Calculated properties

At the HSE06 hybrid DFT level, the (110) tetragonal Ru$_5$ScV$_4$ surface in #123 (8.5 Å thick film) (remark: doubtful: it includes the strain energy of another functional's geometry) shows a γ$_{surf}$ of 2.3 J/m2.
According to v2-sregTM, the (010) orthorhombic AlPd$_2$Sr surface in #59 (13.7 Å thick film) has a workfunction of 3.7 eV.
At the DFT (PBEsol) level, Ag$_\text{Au}$ (next to 2 In and 4 Sn) in monoclinic Au$_4$InSn$_5$ in #12 (1 in every 20 substituted) shows a lattice parameter a of 8.507 angstrom, a b of 15.64 angstrom, a lattice parameter c of 4.347 angstrom and a per-atom volume change ΔV/V$_0$ of -0.064 %.
At the r2SCAN meta-GGA level, the (11-20) surface of TiTa2Ru4Al in R-3m (4.3 Å film) shows a γ$_{surf}$ of 2.5 J/m2.
According to DFT (PBEsol), the (11$\bar{2}$0) rhombohedral ErLiS$_2$ surface in #166 (3.9 Å thick film) has an average distance from each atom to its closest neighbor of 2.417 angstrom, a film thickness (nucleus to nucleus) of 2.074 angstrom and a minimum atomic pair distance r$_{min}$ of 2.381 angstrom.
According to r²SCAN+D3(BJ)-ATM, neutral In$_\text{Y}$ in tetragonal In$_3$N$_6$Sc$_2$Y in #99 (calculated in a cell of 48 atoms) has a computed widest band gap in the vicinity of the Fermi level of 0.848 eV and a computed E$_{LUMO}$ − E$_{HOMO}$ of 0.848 eV.
According to GAM, the (110) surface of AgInSn in F-43m (4.7 Å film) has a computed E$_g$ of 0.0 eV.
According to HSE06 hybrid DFT, tetragonal Ba$_2$MgSr in #123 has a density of states within about 0.4 eV of the Fermi energy of 1.033 states/eV per atom.
At the HSE06 hybrid DFT level, tetragonal AlO$_4$Sr$_2$ in #139 (remark: doubtful: it includes the strain energy of another functional's geometry) shows an enthalpy of formation of -2.6 eV per atom.
At the r2SCAN meta-GGA level, the (010) monoclinic dimagnesium tricarbide surface in #12 (7.0 Å thick film) shows a γ$_{surf}$ of 0.8 J/m2.
According to vdW-DF3-opt1, In$_\text{Zn}$ in tetragonal NNi$_6$Zn$_2$ in #123 (1 in every 8 substituted) has a density of states within about 0.4 eV of the Fermi energy of 0.749 states/eV per atom.
According to HISS, a neutral Sn vacancy (8-fold site) in AgAu3Cu2Sn2 in Pm (32-atom cell) has a density of states within about 0.4 eV of the Fermi energy of 0.269 states/eV per atom.
At the DFT-LDA level, neutral V$_\text{H}$ (site 1 of 3) in triclinic BBe$_2$H$_3$O$_5$ in #1 (calculated in a cell of 33 atoms) shows a total spin moment m$_s$ of the cell of 1 μB and a highest spin moment of any atom of 0.439 μB.
At the LAK level, trigonal Ag$_3$Pd$_2$Pt in #164 shows a density of states within about 0.4 eV of the Fermi energy of 0.582 states/eV per atom.
At the rVV10 level, monoclinic S$_6$TiZr$_2$ in #12 (remark: doubtful) shows an electron effective mass of 0.78 m_0.
At the r2SCAN meta-GGA level, the (110) surface plane of cubic cesium hexachloroselenate(IV) in #225 (7.3 Å thick film) shows a VBM depth below vacuum of 7.0 eV.
According to HSE06 hybrid DFT, monoclinic Al$_2$Ba$_2$CaP$_4$ in #12 has a lattice parameter a of 15.65 angstrom, a b of 4.021 angstrom, a lattice parameter c of 7.600 angstrom and a lattice angle β of the conventional cell of 109.9 deg.
According to optPBE-vdW, the (10$\bar{1}$0) trigonal AuInPd$_2$Sn$_2$ surface in #164 (15.9 Å thick film) (remark: doubtful: it includes the strain energy of another functional's geometry) has a γ$_{surf}$ of 0.4 J/m2.
According to PET-OMAD-S (machine-learned potential), Zr2Rh2Au in P4/mbm (remark: without LO-TO splitting) has an ω$_{max}$(Γ) of 234 cm^-1.
According to PET-OMat-S (machine-learned potential), neutral Pd$_\text{V}$ (next to 8 Pd and 4 V) in monoclinic Pd$_7$V$_5$ in #12 (V-rich environment, 36 atoms per supercell) has a defect formation energy of 0.2 eV.
At the DFT (PBEsol) level, HfB in Cmcm shows an atomic volume of 13 Å^3/atom.
According to TM, BaNiGa2 in Cmcm (remark: doubtful: it includes the strain energy of another functional's geometry) has an enthalpy of formation of -0.4 eV per atom.
According to OFR2, the (001) orthorhombic GeTiV surface in #62 (16.0 Å thick film) has a density of states within about 0.2 eV of the Fermi energy of 0.790 states/eV per atom.
According to HSE06+D3(BJ), trigonal MoSe$_4$V in #164 has a highest spin moment of any atom of 1.347 μB.
At the r2SCAN meta-GGA level, the (100) tetragonal MoN$_4$Ti$_4$ surface in #87 (13.2 Å thick film) shows a workfunction of 2.9 eV.
At the r2SCAN meta-GGA level, Cd substituting for Al (8-fold site) in ScCu4ZnAl2 in P4/mmm (1 in 8) shows a lattice parameter a of 4.226 angstrom, a lattice parameter c of 6.263 angstrom, a mean dopant-site bond length (CN = 8) of 2.643 angstrom and a per-atom volume change ΔV/V$_0$ of 1.118 %.
According to DFT (PBEsol), rhombohedral Cu$_5$Sn in #155 (remark: doubtful: two programs disagree under PBEsol) has a 589 nm extinction coefficient of 3.504 and a n at 193 nm of 1.230.
At the HSE06 hybrid DFT level, fluorite-type uranium dinitride shows a computed min. direct gap of 1.793 eV.
According to r2SCAN meta-GGA, monoclinic Pb$_3$Se$_2$Sn$_2$Te$_3$ in #12 has a lattice parameter a of 14.84 angstrom, a b of 4.478 angstrom, a lattice parameter c of 10.94 angstrom, a theoretical density of 7.345 g/cc, an average distance from each atom to its closest neighbor of 3.096 angstrom and a lattice angle β of the conventional cell of 119.4 deg.
According to HSE06 hybrid DFT, the (010) orthorhombic La$_2$RhSn$_4$ surface in #38 (4.6 Å thick film) has a density of states within about 0.2 eV of the Fermi energy of 0.461 states/eV per atom.
At the MACE-MPA-0 (machine-learned potential) level, tetragonal Pd$_3$Pt$_5$ in #123 (remark: without LO-TO splitting) shows an ω$_{max}$(Γ) of 193 cm^-1.
According to DFT (PBEsol), Sn$_\text{Zr}$ in monoclinic N$_4$TaTi$_2$Zr in #10 (1 in every 4 substituted) has a substitution energy of 6.4 eV.